Simulation summary

1. mono-H-terminated Si(111), one H per top-layer Si, etch step (*Si)SiCl3 + Cl(g) → *Si• + SiCl4(g) (Cl• breaking the last Si-Si back bond), 1.15 nm² cell: r2SCAN+rVV10 (remark: without the halogen atom's spin-orbit coupling) zero-point correction to the adsorption energy before reaction 0.01 eV, zero-point correction to the reaction energy (from the separated reactants to the separated products) 0.02 eV